Calculated properties

With r2SCAN, we obtain for MgScAlO4 (R3m) (remark: signs depend on the cell's orientation) an electronic EO coefficient r22^el of 0.29 pm/V, an electronic EO coefficient r33^el of 0.27 pm/V, an electronic EO coefficient r13^el of 0.06 pm/V and an electronic EO coefficient r51^el of 0.07 pm/V.

Calculations on CaWO4 (I41/a) (at 600 K) with r2SCAN yield a size of cubic forces relative to harmonic forces in per cent for classical thermal motion of 20, a percent of heat-carrying phonon scattering due to four-phonon processes of 10 and a 100 × κC/(κP + κC) of 29.

With PBEsol with spin–orbit coupling, we obtain for Pd3Tl2S2 (R-3m) an electrical resistivity at 300 K of 62.0 μΩ-cm.

Calculations on YPtGe2 (Immm) with HSE06 with spin–orbit coupling yield a ni at room temperature of 3.1e+21 cm^-3, a ni at 600 K of 3.2e+21 cm^-3 and a ni at 900 K of 3.2e+21 cm^-3.